DFT results

At the r²SCAN+rVV10 level, the Ba-Pt-Ag-Bi compound BaPtAgBi2 [P4/nmm, tetragonal] shows an average interband dielectric loss factor ε″ over the 800–2500 nm band of 26.
According to r2SCAN, Sc3P2Se [P63/mmc] (remark: metallic, and in good metals electrons carry most of the heat) has a K/μ of 1.44, a longitudinal elastic wave velocity (vl) of 6.91 km s⁻¹, a transverse speed of sound of 4.15 km s⁻¹, an average acoustic velocity of 4.59 km s⁻¹, a θD of 509 K and a minimum lattice contribution to the thermal conductivity of 1.2 W/mK.
According to r2SCAN, the Pd-Au-Zn compound Pd3Au2Zn2 [C2/m, monoclinic] has an unscreened Drude plasma energy of 6.43 eV, a lowest principal unscreened plasma frequency of 5.82 eV, a LSPR quality factor −ε′/ε″ (λ = 633 nm) of 0.36, an αs (opaque sample) of 33 %, a luminous transmittance T_lum for a 10 nm thin film of 30 % and a width of the hyperbolic frequency range of 0.00 eV.
According to r²SCAN+rVV10, C7H7N5O3 [P-1] has an electron effective mass along a direction 11° from [100] of 2.5 m_0, a conduction-band effective mass at 17° from the normal to the (001) plane of 5.8 m_0 and a conduction-band effective mass at 19° to the b direction of 6.6 m_0.
At the r²SCAN shifted to the HSE06 gap level, AgPtF6 [P-1] shows a n∞ of 2.22, a clamped-ion dielectric permittivity ε(∞) of 4.94, a 589 nm refractive index of 2.68, a birefringence Δn at long wavelengths of 0.246, a birefringence Δn at 589 nm of 0.254 and an energy at which direct absorption first reaches 1 per micrometre of 1.80 eV.
According to r²SCAN+U, the rubidium manganese scandium fluoride RbMnScF6 [P312, trigonal] has an electron occupation of the 4p subshell per rubidium atom of 6.0, a barycentre of the filled part of the Rb 4p band referenced to the valence band edge Ev of -8.85 eV, an electron occupation of the 3d subshell per manganese atom of 5.1, a barycentre of the filled part of the Mn 3d band referenced to the valence band edge Ev of -1.57 eV, an electron occupation of the 3d subshell per scandium atom of 1.0 and a barycentre of the filled part of the Sc 3d band referenced to the valence band edge Ev of -4.61 eV.
At the r2SCAN level, the Sr-Au-Sn compound SrAuSn [Pnma, orthorhombic] shows an average interband dielectric loss factor ε″ over the 800–2500 nm band of 22.
At the r²SCAN+rVV10 level, Pb2InBr5 [P21/c] shows an energy separation between the two highest valence bands of 0.03 eV.
At the r2SCAN level, the Ba-Pd-Cu-Al compound BaPdCuAl5 [Imm2, orthorhombic] shows a modulus of elasticity in shear of 53.8 GPa, an E of 131 GPa, a Poisson's ratio ν of 0.21, a ρ_calc of 4.76 g/cm3, a bulk modulus (K) of 74.9 GPa and an elastic anisotropy index Aᵁ of 0.14.
At the r2SCAN level, the calcium rhodium germanide Ca3Rh6Ge5 [Pmmn, orthorhombic] shows a worst-axis resistivity scaling figure of merit ρ0 × λ of 78.5 ×10⁻¹⁶ Ω m².
At the r2SCAN level, the strontium rhodium platinum silicide SrRhPtSi2 [I-4m2, tetragonal] shows a N_4d(EF) of Sr in states/(eV·Sr atom) of 0.41, a N_4d(EF) of Rh in states/(eV·Rh atom) of 0.95, a N_5d(EF) of Pt in states/(eV·Pt atom) of 0.48 and a N_3p(EF) of Si in states/(eV·Si atom) of 0.41.
At the r2SCAN level, EuMg2OsH8 [P-3m1] shows a mean atomic volume of 10 A^3/atom.
According to r2SCAN, the Mg-Pd-Al-Sn compound Mg3PdAl3Sn2 [P-62m, hexagonal] has an ωp of 4.54 eV, a root mean square (RMS) electron velocity on the Fermi surface of 9.33 ×10⁵ m/s, an interconnect figure of merit ρλ of 23.7 ×10⁻¹⁶ Ω m², a lowest free-carrier plasma energy of 3.78 eV, a maximum plasma frequency of 5.77 eV and a ρ × λ (best axis) of 15.5 ×10⁻¹⁶ Ω m².
At the r2SCAN level, NaAcOCl2 [P4/nmm, tetragonal] shows an electron effective mass in the ab plane of 0.48 m_0.
At the r2SCAN level, SrPd2Si [Cmcm] shows an average Bader charge of Sr of 1.39 e, an average Bader charge of Pd of -0.81 e and an average Bader charge of Si of 0.23 e.
At the r2SCAN level, the barium silicide Ba3Si2 [P43212, tetragonal] shows a K/μ of 1.89, a longitudinal elastic wave velocity (vl) of 3.47 km s⁻¹, a transverse speed of sound of 1.93 km s⁻¹, an average acoustic velocity of 2.15 km s⁻¹, a θD of 198 K and a minimum lattice contribution to the thermal conductivity of 0.39 W/mK.